First-principles data

formula & symmetry & theory & result \\
\hline
Cd2OsC6N6 & P-31m & DFT (r2SCAN) & electrons per atom (filled shells, Cd 4d) 9.9; band centre from the valence band top (filled shells, Cd 4d) -7.22 eV; electrons per atom (filled shells, Os 5d) 6.7; band centre from the valence band top (filled shells, Os 5d) -2.55 eV; electrons per atom (filled shells, C 2p) 2.4; band centre from the valence band top (filled shells, C 2p) -3.88 eV \\
CrRb2CsO4 & I-42m & r2SCAN+U & electrons per atom (filled shells, O 2p) 5.0; band centre from the valence band top (filled shells, O 2p) -3.76 eV \\
Au6Ag5Ge & Immm & DFT (r2SCAN) & electrons per atom (filled shells, Ge 4p) 3.0; band centre from the Fermi level (filled shells, Ge 4p) -3.94 eV \\
Pt4Rh4Sb & I4/mmm & DFT (r2SCAN) & electrons per atom (filled shells, Sb 5p) 3.1; band centre from the Fermi level (filled shells, Sb 5p) -5.64 eV \\
Cu2ZrSc3 & P4mm & DFT (r2SCAN) & electrons per atom (filled shells, Sc 3d) 1.9; band centre from the Fermi level (filled shells, Sc 3d) -1.25 eV; electrons per atom (filled shells, Zr 4d) 3.3; band centre from the Fermi level (filled shells, Zr 4d) -1.28 eV; electrons per atom (filled shells, Cu 3d) 9.7; band centre from the Fermi level (filled shells, Cu 3d) -3.30 eV \\
Ga9KCs2 & I-4m2 & DFT (r2SCAN) & electrons per atom (filled shells, Cs 5p) 5.9; band centre from the valence band top (filled shells, Cs 5p) -9.91 eV; electrons per atom (filled shells, K 3p) 6.0; band centre from the valence band top (filled shells, K 3p) -15.74 eV; electrons per atom (filled shells, Ga 4s) 1.1; band centre from the valence band top (filled shells, Ga 4s) -6.16 eV \\
Sc6Si2SeS3 & C2/m & DFT (r2SCAN) & electrons per atom (filled shells, S 3p) 4.8; band centre from the Fermi level (filled shells, S 3p) -5.10 eV \\
Al3Ag2NiZrSc2 & Amm2 & DFT (r2SCAN) & electrons per atom (filled shells, Sc 3d) 1.8; band centre from the Fermi level (filled shells, Sc 3d) -1.81 eV; electrons per atom (filled shells, Zr 4d) 3.1; band centre from the Fermi level (filled shells, Zr 4d) -1.85 eV; electrons per atom (filled shells, Ni 3d) 8.9; band centre from the Fermi level (filled shells, Ni 3d) -2.23 eV \\